- α-cristobalite SiO2(101) with 4.9 single silanols per nm², band of the bend of CH bonded to two C and Hf (mixed with the C-C stretch of CH bonded to two C and Hf; the 4th highest in wavenumber of 6 such; 4 modes per cell) at the reacting site after the step O-H* + HfCp2Me2 → O-Hf(C5H5)2Me* + CH4, 1.6 nm² cell: r²SCAN+rVV10 (remark: such values missed their lab check in r2SCAN+rVV10; the product may have lower forms) harmonic wavenumber (intensity-weighted mean) 1036 cm-1, harmonic wavenumber with D in place of H 787 cm-1